Calculated properties

TiN(100) (clean surface), surface Ti atom (bonded to 5 N, and to Cl of the adsorbate; 0.1 Å below the adsorbate-free surface's top heavy atom; one of 2 alike) beside reacted SiH2Cl2 (split into ClH2Si (on Ti) and Cl (on Ti)), adsorption density 0.86 nm⁻² / r²SCAN on r²SCAN+rVV10 geometries (remark: other products may be lower) / ground-state QTAIM charge of Ti 1.87 e / Bader charge on Ti in the core-hole state, including the charge of the hole 1.50 e / highest minus lowest initial-state Ti 2p3/2 core-level shift (CLS) among like atoms 0.29 eV
clean (001) face of TiSi2 in the C54 structure, surface Ti atom (bonded to 8 Si, and to C of the adsorbate; level with the adsorbate-free surface's top heavy atom) beside reacted SiHMe3 (split into C3H9Si (on Si and Ti) and H (on Si and Ti)), adsorption density 0.64 nm⁻² / r²SCAN on r²SCAN+rVV10 geometries (remark: the thin slab distorts; the surface is metastable, as it has a lower form; other products may be lower) / ground-state QTAIM charge of Ti 1.27 e / Bader charge on Ti in the core-hole state, including the charge of the hole 0.87 e
rutile titanium dioxide in P42/mnm, W substitutional on Ti, charge +2, atom: Ti with 6 O at 1.87 to 2.06 Å, 3.0 Å from the defect / r2SCAN / Ti Bader charge q (ground state) 2.33 e / shift in the QTAIM atomic charge of Ti from its value in the defect-free crystal -0.01 e